DFT results

When Mg on Zn's site next to Si on Zn's site in wurtzite ZnO (space group P63mc) (charge +2, Cs symmetry) is calculated with RPBE at r2SCAN's lattice (remark: further local modes may be missing), the mean Si–O distance (defect Si to 4 O neighbours) is 1.668 Å and the mean Mg–O distance (defect Mg to 3 O neighbours) is 1.939 Å.